Simulation summary

When NiHo6Se5 (1 1 -1) [C2/m] (nonmagnetic calculation) is calculated with r2SCAN meta-GGA, the surface energy is 0.83 J m⁻². When BaZnCO3F2 (11-20) [P63/m] is calculated with r2SCAN meta-GGA, the surface energy is 0.67 J m⁻². When orthorhombic perovskite OsNaO3 is calculated with r2SCAN meta-GGA, the cell volume per atom is 10.8 A^3/atom. When MnYSi [Pnma] is calculated with r2SCAN meta-GGA, the magnetisation μ_0M computed with the r²SCAN functional is 0.00 T. We ran r2SCAN meta-GGA on ScRb3Cl6 [Fm-3m] and found that its formation energy from the elements is -2.33 eV per atom. When CuGeON [Pmc21] is calculated with r2SCAN meta-GGA, the calculated band-gap energy is 1.17 eV. We ran r2SCAN meta-GGA on Ga3Fe2Mn4 (11-20) [P-3m1] and found that its surface energy is 1.46 J m⁻². We ran r2SCAN meta-GGA on CrB2 [R-3m] and found that its calculated band-gap energy is 0.00 eV. In the lab, CrB2 (P6/mmm) shows a band gap of 0 eV (a metal, no gap). When KFeAlH6 [Imma] is calculated with r2SCAN meta-GGA (remark: the crystal is unstable), the mean reaction energy for full H2 release is 0.24 eV per molecule. When MgCa3O4 [Cmmm] is calculated with diffusion Monte Carlo on cohesion (with LDA's fixed nodes, against r2SCAN), the cohesive energy correction ΔE_coh from diffusion quantum Monte Carlo is -0.11 eV per atom. When AlFeHf (0 0 1) [Amm2] is calculated with r2SCAN meta-GGA, the surface energy is 2.23 J m⁻². When NiNb3Si3 [C2/m] is calculated with r2SCAN meta-GGA, the magnetization M is 0.00 μ_B/atom.